First-principles data

We ran r2SCAN+D3(BJ)-ATM on orthorhombic Li$_{2}$SnO$_{3}$ (No. 65) and found that its mean clamped-ion dielectric constant is 3.384 and its polarization-averaged long-wavelength refractive index is 1.840.
When orthorhombic TeSeO$_{4}$ (No. 20) is calculated with AM05, the mean clamped-ion dielectric constant is 5.293 and the polarization-averaged long-wavelength refractive index is 2.301.
When AlAsO4 (trigonal, P3121) is measured, the refractive index is 1.596 (at 589.6 nm). When orthorhombic AlAsO$_{4}$ (No. 65) is calculated with BLYP, the mean clamped-ion dielectric constant is 3.856 and the polarization-averaged long-wavelength refractive index is 1.964.
Measurements on Y2O3 (C2/m) find a refractive index of 1.97 (B, at 589 nm). Measurements on Y2O3 (Ia-3) find an electronic permittivity of 3.64. We ran DFT-PBEsol on B-type Y$_{2}$O$_{3}$ and found that its mean clamped-ion dielectric constant is 4.410 and its polarization-averaged long-wavelength refractive index is 2.100.